First-principles data

Compound & Symmetry & Case & Method & Calculated direct gap Eg,dir [eV] & E_strain [meV/atom] & Axial stress under uniaxial loading (tensile positive) [GPa] \\
\hline
Ca3SeC3 & P-6m2 & -1.5% strain applied along the [0001] axis & B3LYP & 3.266 & 1.798 & -1.970 \\